hybrid DFT (HSE06) run on 4H-SiC (P63mc, No. 186), substitutional Ag on the Si site, 4H polytype, charge -2, spin 1/2, on the hexagonal site of Si, about C1 symmetry, nucleus: Si with 4 C at 1.81 to 1.90 Å, 1.81 Å from the atom with the most spin, mean of 2 alike (remark: the isotropic part lacks core polarization) finished: principal ²⁹Si hyperfine value (smallest in size) = 16.2 MHz, principal ²⁹Si hyperfine value (middle in size) = 16.4 MHz, principal ²⁹Si hyperfine value (largest in size) = 16.9 MHz